First-principles data

Formula & Symmetry & System & Theory & DOS near E$_F$ (about ±0.4 eV) [states/eV per atom] \\
\hline
Pd8In2Se & P4/mmm & Sn substituting for In, 25% Sn & rSCAN & 0.321 \\